DFT results

Compound & Space group & System & Theory & E$_{vac}$ − E$_F$ [eV] \\
\hline
LiRhAl$_2$(331) surface & Fm$\bar{3}$m & - & DFT-r2SCAN & 3.96 \\
Cu5Zn8 & I-43m & (110) surface & DFT-r2SCAN & 4.71 \\
FeNbSe3 & P21/m & (100) surface & r2SCAN+rVV10 & 5.42 \\
Mn5Co6Ge & Immm & (011) surface & DFT-r2SCAN & 4.35 \\
Sc5Ni4Ge6 & Immm & (001) surface, no spin & r2SCAN+rVV10 & 3.18 \\
TiZnAl$_2$(101) surface & P4/mmm & - & DFT-r2SCAN & 4.10 \\
Ag5In2 & Cccm & (130) surface & DFT-r2SCAN & 4.34 \\
L12 PdCu$_3$(211) surface & Pm$\bar{3}$m & - & DFT-r2SCAN & 4.60 \\